{"compound": "monoclinic ZrO₂", "system": "substitutional sulfur impurity at the oxygen site, charge +3, spin 1/2, on the O site with 3 Zr at a mean 2.09 Å, about C1 symmetry, nucleus: Zr with 7 O at 2.02 to 2.38 Å, 3.46 Å from the atom with the most spin", "method": "HSE06", "remark": "this charge is never the stable one; the isotropic part is numerically unsure by about 3 MHz; the isotropic part lacks core polarization", "isotropic ⁹¹Zr hyperfine coupling a [MHz]": -5.85}
{"compound": "HfZrO4", "space_group": "Pc", "system": "Si on Hf's site next to interstitial O, polar orthorhombic phase, Hf and Zr in alternate (001) planes, charge -1, spin 1/2, about C1 symmetry, nucleus: Zr with 8 O at 2.10 to 2.39 Å, 2.14 Å from the atom with the most spin", "method": "DD-PBE0 on HSE06 geometries", "remark": "this charge is never the stable one; the isotropic part is numerically unsure by about 3 MHz; the isotropic part lacks core polarization", "isotropic ⁹¹Zr hyperfine coupling a [MHz]": 11.3}
{"compound": "zircon (ZrSiO₄)", "system": "missing oxygen atom next to a substitutional aluminum impurity at the silicon site, charge 0, spin 1/2, about Cs symmetry, nucleus: Zr with 8 O at 2.12 to 2.28 Å, 3.63 Å from the atom with the most spin", "method": "r²SCAN on HSE06 geometries", "remark": "the isotropic part is numerically unsure by about 3 MHz; the isotropic part lacks core polarization; in a test radical the isotropic part was over 25% off the all-electron value", "isotropic ⁹¹Zr hyperfine coupling a [MHz]": -13.3}